{"compound": "amorphous InGaZnO_x (In/Ga/Zn molar ratio 2/1/3)", "system": "Zn atom (bonded to 5 O; 3.33 Å from the defect) at an O vacancy (charge +2; the missing O was bonded to 1 In, 1 Ga and 2 Zn; nearest metals Zn at 2.1 Å, Zn at 2.3 Å, In at 2.4 Å, Ga at 2.4 Å and Zn at 3.3 Å)", "method": "HSE06 on r²SCAN geometries", "remark": "such values missed their lab check; a learned potential made the glass", "⁶⁷Zn NMR quadrupolar coupling parameter C_Q [MHz]": -19.9}
{"compound": "amorphous InZnO_x (In/Zn = 1/2)", "system": "Zn atom (bonded to 4 O; to 5 O without the defect; 3.97 Å from the defect) at interstitial H (charge -1; as H on metal; nearest metals In at 1.8 Å, Zn at 1.9 Å, Zn at 2.1 Å, In at 2.9 Å and In at 2.9 Å)", "method": "r2SCAN", "remark": "such values missed their lab check; a learned potential made the glass; usually not the lowest form at this charge", "⁶⁷Zn NMR quadrupolar coupling parameter C_Q [MHz]": -21.7, "η (EFG)": 0.46}
{"compound": "amorphous InGaZnO_x (In/Ga/Zn molar ratio 2/3/1)", "system": "Zn atom (bonded to 5 O; 3.20 Å from the defect) at interstitial H (charge -1; as a hydroxyl; nearest metals Zn at 2.3 Å, Ga at 2.5 Å, In at 2.7 Å, In at 3.0 Å and Ga at 3.1 Å)", "method": "r2SCAN", "remark": "such values missed their lab check; a learned potential made the glass; it may ionize in a larger cell; metals trap two of the electrons, and in HSE06 such forms are almost never as stable as charge +1; includes a lasting rearrangement of the glass", "⁶⁷Zn NMR quadrupolar coupling parameter C_Q [MHz]": -9.5, "η (EFG)": 0.81}
{"compound": "amorphous GaZnO_x (Ga/Zn = 1/1)", "system": "Zn atom (bonded to 4 O; 3.78 Å from the defect) at interstitial H (charge +1; as a hydroxyl; nearest metals Ga at 2.4 Å, Zn at 2.5 Å, Ga at 2.6 Å, Zn at 3.1 Å and Zn at 3.1 Å)", "method": "LAK on r²SCAN geometries", "remark": "such values missed their lab check; a learned potential made the glass; includes a lasting rearrangement of the glass", "⁶⁷Zn NMR quadrupolar coupling parameter C_Q [MHz]": 23.9}
{"compound": "amorphous Ga-Zn oxide (Ga:Zn = 1:2)", "system": "Zn atom (neighbours O at 1.90, 1.95 and 2.01 Å; H at 1.66 Å; nearest metal Zn at 2.81 Å; 1.66 Å from the defect) at an O vacancy holding one H (charge -1; as H on metal; the missing O was bonded to 4 Zn; nearest metals Zn at 1.7 Å, Zn at 2.0 Å, Zn at 2.3 Å, Zn at 2.7 Å and Zn at 3.3 Å)", "method": "r2SCAN", "remark": "such values missed their lab check; a learned potential made the glass; it may ionize in a larger cell; metals trap two of the electrons, and in HSE06 such forms are almost never as stable as charge +1; includes a lasting rearrangement of the glass", "⁶⁷Zn NMR quadrupolar coupling parameter C_Q [MHz]": 17.3, "η (EFG)": 0.51}
{"compound": "amorphous GaZnO_x (Ga/Zn = 2/1)", "system": "Zn atom (bonded to 6 O; 4.00 Å from the defect) at interstitial H (charge -1; as H on metal; nearest metals Ga at 1.6 Å, Zn at 1.9 Å, Ga at 3.0 Å, Ga at 3.3 Å and Ga at 3.6 Å)", "method": "r2SCAN", "remark": "such values missed their lab check; a learned potential made the glass; usually not the lowest form at this charge; includes a lasting rearrangement of the glass", "⁶⁷Zn NMR quadrupolar coupling parameter C_Q [MHz]": -23.3, "η (EFG)": 0.33}
{"compound": "amorphous GaZnO_x (Ga/Zn = 1/5)", "system": "Zn atom (bonded to 4 O; 3.55 Å from the defect) at an O vacancy holding one H (charge +1; as H on metal; the missing O was bonded to 4 Zn; nearest metals Zn at 1.6 Å, Zn at 2.0 Å, Zn at 2.1 Å, Zn at 2.9 Å and Zn at 3.5 Å)", "method": "r2SCAN", "remark": "such values missed their lab check; a learned potential made the glass", "⁶⁷Zn NMR quadrupolar coupling parameter C_Q [MHz]": -10.8, "η (EFG)": 0.87}
{"compound": "amorphous InZnO_x (In/Zn = 1/5)", "system": "Zn atom (bonded to 4 O; 2.81 Å from the defect) at interstitial H (charge +1; as a hydroxyl; nearest metals Zn at 2.4 Å, Zn at 2.6 Å, Zn at 2.6 Å, Zn at 2.8 Å and Zn at 2.9 Å)", "method": "LAK on r²SCAN geometries", "remark": "such values missed their lab check; a learned potential made the glass; includes a lasting rearrangement of the glass", "⁶⁷Zn NMR quadrupolar coupling parameter C_Q [MHz]": 21.6}
{"compound": "amorphous In-Zn oxide (In:Zn = 1:3)", "system": "Zn atom (bonded to 4 O; 2.08 Å from the defect) at an O vacancy (charge +2; the missing O was bonded to 1 In and 3 Zn; nearest metals Zn at 2.1 Å, Zn at 2.1 Å, In at 2.5 Å, Zn at 2.8 Å and In at 3.3 Å)", "method": "HSE06 on r²SCAN geometries", "remark": "such values missed their lab check; a learned potential made the glass", "⁶⁷Zn NMR quadrupolar coupling parameter C_Q [MHz]": -21.8}
{"compound": "amorphous InGaZnO_x (In/Ga/Zn molar ratio 4/1/1)", "system": "Zn atom (bonded to 4 O at 1.97 to 2.02 Å), sample 5, generated by quenching, no defect introduced", "method": "r2SCAN", "remark": "such values missed their lab check; a learned potential made the glass", "⁶⁷Zn NMR quadrupolar coupling parameter C_Q [MHz]": 8.7, "η (EFG)": 0.64}
{"compound": "amorphous Ga-Zn oxide (Ga:Zn = 5:1)", "system": "Zn atom (bonded to 4 O at 1.93 to 2.05 Å), defect-free, quenched sample 4", "method": "HSE06 on r²SCAN geometries", "remark": "such values missed their lab check; a learned potential made the glass", "⁶⁷Zn NMR quadrupolar coupling parameter C_Q [MHz]": -10.0}
{"compound": "low-density amorphous InGaZnO4 (5.24 g/cm³)", "system": "Zn atom (bonded to 4 O; to 5 O without the defect; 2.55 Å from the defect) at an O vacancy with one H 4.2 Å away (charge -1; as H on metal; the missing O was bonded to 2 In and 1 Zn; the metals nearest to the vacant site are In at 1.6 Å, In at 1.8 Å, Zn at 2.2 Å, Zn at 2.6 Å and In at 3.4 Å)", "method": "HSE06 on r²SCAN geometries", "remark": "such values missed their lab check; a learned potential made the glass; metals trap two of the electrons, and in HSE06 such forms are almost never as stable as charge +1", "⁶⁷Zn NMR quadrupolar coupling parameter C_Q [MHz]": -22.1}
{"compound": "amorphous InGaZnO_x (In/Ga/Zn molar ratio 1/2/1)", "system": "Zn atom (neighbours O at 1.93, 1.93, 2.07, 2.09 and 2.26 Å; nearest metal Ga at 2.93 Å; 2.7 Å from the defect) at interstitial H (charge +1; as a hydroxyl; nearest metals In at 2.6 Å, Zn at 2.7 Å, In at 2.8 Å, Zn at 2.9 Å and In at 3.0 Å)", "method": "HSE06 on r²SCAN geometries", "remark": "such values missed their lab check; a learned potential made the glass", "⁶⁷Zn NMR quadrupolar coupling parameter C_Q [MHz]": -24.1, "η (EFG)": 0.79}
{"compound": "amorphous In-Ga-Zn oxide (In:Ga:Zn = 1:3:6)", "system": "Zn atom (bonded to 4 O at 1.90 to 2.07 Å), defect-free, quenched sample 6", "method": "HSE06 on r²SCAN geometries", "remark": "such values missed their lab check; a learned potential made the glass", "⁶⁷Zn NMR quadrupolar coupling parameter C_Q [MHz]": -23.1}
{"compound": "amorphous InGaZnO_x (In/Ga/Zn molar ratio 1/1/2)", "system": "Zn atom (bonded to 4 O; 2.86 Å from the defect) at an O vacancy holding two H (charge +2; as one H on metal and a hydroxyl; the missing O was bonded to 1 Ga and 2 Zn; nearest metals Ga at 1.9 Å, Zn at 2.0 Å, Zn at 2.5 Å, Ga at 3.3 Å and Zn at 3.4 Å)", "method": "HSE06 on r²SCAN geometries", "remark": "such values missed their lab check; a learned potential made the glass", "⁶⁷Zn NMR quadrupolar coupling parameter C_Q [MHz]": -21.6}
{"compound": "amorphous InGaZnO_x (In/Ga/Zn molar ratio 1/1/4)", "system": "Zn atom (bonded to 3 O; 3.96 Å from the defect) at interstitial H (charge -1; as a hydroxyl; nearest metals Zn at 2.5 Å, In at 2.6 Å, Zn at 2.9 Å, In at 2.9 Å and Zn at 3.4 Å)", "method": "HSE06 on r²SCAN geometries", "remark": "such values missed their lab check; a learned potential made the glass; metals trap two of the electrons, and in HSE06 such forms are almost never as stable as charge +1; includes a lasting rearrangement of the glass", "⁶⁷Zn NMR quadrupolar coupling parameter C_Q [MHz]": 60.8}
{"compound": "amorphous In-Zn oxide (In:Zn = 2:1)", "system": "Zn atom (bonded to 3 O and 1 H; to 4 O without the defect; 1.75 Å from the defect) at interstitial H (charge -1; as H on metal; nearest metals Zn at 1.6 Å, Zn at 1.8 Å, Zn at 2.9 Å, In at 2.9 Å and In at 3.1 Å)", "method": "LAK on r²SCAN geometries", "remark": "such values missed their lab check; a learned potential made the glass; usually not the lowest form at this charge", "⁶⁷Zn NMR quadrupolar coupling parameter C_Q [MHz]": -13.8}
{"compound": "amorphous InZnO_x (In/Zn = 1/1)", "system": "Zn atom (bonded to 4 O at 1.92 to 2.03 Å) (the highest in coupling of 3 such), sample 7, generated by quenching, no defect introduced", "method": "HSE06 on r²SCAN geometries", "remark": "such values missed their lab check; a learned potential made the glass", "⁶⁷Zn NMR quadrupolar coupling parameter C_Q [MHz]": 21.0}
{"compound": "amorphous InGaZnO_x (In/Ga/Zn molar ratio 5/1/3)", "system": "Zn atom (bonded to 4 O; 3.97 Å from the defect) at interstitial H (charge -1; as H on metal; nearest metals Zn at 1.7 Å, Zn at 1.9 Å, In at 2.3 Å, Ga at 2.4 Å and Zn at 3.1 Å)", "method": "HSE06 on r²SCAN geometries", "remark": "such values missed their lab check; a learned potential made the glass; usually not the lowest form at this charge", "⁶⁷Zn NMR quadrupolar coupling parameter C_Q [MHz]": 29.8}
{"compound": "amorphous InGaZnO_x (In/Ga/Zn molar ratio 5/1/6)", "system": "Zn atom (bonded to 4 O; 3.87 Å from the defect) at an O vacancy (charge 0; the missing O was bonded to 1 In and 3 Zn; nearest metals In at 1.8 Å, Zn at 1.9 Å, Zn at 2.1 Å, Zn at 2.7 Å and Zn at 3.7 Å)", "method": "r2SCAN", "remark": "such values missed their lab check; a learned potential made the glass", "⁶⁷Zn NMR quadrupolar coupling parameter C_Q [MHz]": 19.8, "η (EFG)": 0.20}